First-principles data

At the r²SCAN+rVV10 level, rhombohedral Ga2O3(01-12) deposited on Si2N2O(110) shows a W_sep of 3.17 J m-2, a shortest film–substrate distance of 1.67 Å and an interfacial dipole shift of -0.77 eV.
According to r²SCAN+rVV10, SiO2(001) (P4_32_12) deposited on La2Sn2O7(100) has a shortest film–substrate distance of 1.63 Å.
According to a dielectric-dependent hybrid+SOC, the YInO3/BaTiO3 interface on a (001) La0.5Y0.5Al0.25In0.75O3 substrate (remark: this method failed a lab check: barrier for electrons) has a CBM of BaTiO3 relative to YInO3 of -1.685 eV.
According to r²SCAN+rVV10 with HSE06 band edges, a LaCd(100)/Sr2TiO4(001) Schottky contact (remark: this method failed a lab check: a barrier's change between two metals on one substrate) has a barrier height Φ_Bn of -0.09 eV and a barrier height Φ_Bp of 3.63 eV.
According to r²SCAN+rVV10 with HSE06 band edges, polar orthorhombic ZrO2(110)/cubic GeTe(110) has a VBM of ZrO2 relative to GeTe of -4.09 eV and a CBM of ZrO2 relative to GeTe of 1.12 eV.
At the hybrid DFT (HSE06) level, the Si0.5Ge0.5/Si(111) interface containing Cu interstitials (at a coverage of 1.95 × 10¹⁴ atoms cm⁻²) (remark: another sort of site lies lower; the alloy is an ordered stand-in) shows an E_seg (from bulk Si) of 0.00 eV, a segregation energy from bulk Si0.5Ge0.5 of -0.20 eV and a partition energy in Si0.5Ge0.5 relative to Si of 0.20 eV.
According to r²SCAN+rVV10, hexagonal BN(0001) deposited on TiAl(101) (remark: an idealized interface; this method failed its lab check) has a high-frequency (clamped-ion) inverse interface capacitance of 3.3 m²/F and a frozen-ion interfacial contribution to the equivalent oxide thickness of 1.1 Å.
At the r²SCAN+rVV10 level, Rh(110) deposited on SnSe2(0001) shows a shortest film–substrate distance of 2.34 Å and an interfacial dipole shift of -0.77 eV.